Simulation summary

PBEsol predicts that Ti on the vanadium site in orthorhombic V-Mn-Ir-Ni compound VMnIrNi (space group Pmmm) (1 out of 8) (remark: doubtful) has a density of states within about 0.4 eV of the Fermi level of 0.813 states/eV per atom, a spin polarisation near the Fermi level of -3.93 %, a net spin moment of the cell of 11 μB and a largest spin moment on one atom of 1.920 μB. HISS gives the (100) surface of Mg3Y2Co2 (space group Cmmm) (7.4 Å film) a density of states within about 0.2 eV of the Fermi level of 0.539 states/eV per atom. PBEsol predicts that cubic K₂UBr₆ (potassium uranium bromide) (space group Fm3̄m) has a net magnetic moment of 0.22 μB/atom. HISS gives the (010) surface of BiVO4 (space group Pbcn) (11.9 Å film) (remark: doubtful: it includes the strain energy of another functional's geometry) a surface energy of 0.24 J/m2. HSE06 predicts that Zn on the Al site (next to 4 As) in orthorhombic Al₃As₂Sb (space group Pmn2₁) (8.33% Zn-doped) (remark: doubtful: the run may have ended in a false, metastable or unconverged electronic or spin state) has a calculated widest gap near the Fermi level of 1.030 eV. LDA predicts that rhombohedral TiTa₃Nb₂Ge₃ (titanium tantalum niobium germanide) (space group R3) has a density of states within about 0.4 eV of the Fermi level of 0.580 states/eV per atom. r2SCAN+rVV10 predicts that S substituting for O in La5Si3O (space group P63/mcm) (1 in 4) has a density of states within about 0.4 eV of the Fermi level of 0.564 states/eV per atom. MEAM (force field) predicts that hexagonal Ti-Ni compound Ti₃Ni (space group P6₃/mmc) has a volume of 15.3 Å³/atom. LDA gives the (0001) surface of rhombohedral Sc₂Te₃ (scandium telluride) (space group R3̄c) (slab thickness = 6.6 Å) a calculated band gap of 0.45 eV. SevenNet-0 (machine-learned potential) gives cubic CaAlF₆ (calcium aluminum fluoride) (space group Fm3̄m) a bulk modulus of 56 GPa. r2SCAN gives Sn substituting for As in MgHgSi2As4 (space group I-4) (1 in 20) a substitution energy of 1.74 eV. PBEsol gives the (112̄0) surface of trigonal ZrTaCSn (space group P3̄m1) (slab thickness = 8.2 Å) a work function of 3.78 eV. r2SCAN predicts that the (001) surface of cubic Ta-Sn compound TaSn (space group P2₁3) (slab thickness = 8.1 Å) has a work function of 4.21 eV. vdW-DF3-opt2 gives the (100) surface of MgPb2SSe2 (space group Imm2) (10.2 Å film) an ionization energy of 4.36 eV. PBEsol predicts that Ge on the Ta site in orthorhombic TaVO₅ (tantalum vanadium oxide) (space group Pnma) (1 out of 4) has a substitution energy of 6.75 eV. OFR2 gives the (010) surface of PbGe2F6 (space group C2/m) (10.4 Å film) a calculated smallest direct gap of 3.661 eV.